Computed values

We ran GGA-PBEsol on CaSiCl6 (Fm-3m) (remark: doubtful) and found that its hole effective mass m_h* harmonically averaged over directions is 1.655 m0. When intermetallic Ta2NbIr3In3 (Amm2) is calculated with TM, the N(E) within ~0.2 eV of E_F is 0.428 states/eV per atom. When elpasolite Cs2KCrF6 is calculated with GGA-PBEsol, the CBM effective mass is 2.45 m0. We ran PET-OMat-S (machine-learned potential) on Lu3Cu3SeS5 (P31m) (remark: without LO-TO splitting) and found that its ω_max(Γ) is 333 cm-1. When Ba2TiSnO6 (barium titanium tin oxide) (Fm-3m) is calculated with r²SCAN, the ΔH_f is -2.94 eV atom⁻¹. When Y6Rh2Al5SnGe4 (Amm2) is calculated with SevenNet-l3i5 (machine-learned potential), the K_0 is 93 GPa. When YNbS4 (yttrium niobium sulfide) (I41/a) is calculated with r²SCAN, the CBM effective mass is 1.14 m0. When intermetallic Ni2AuIn2 (P3m1) (at a pressure of 4 GPa) is calculated with HSE, the calculated energy gap is 0.00 eV.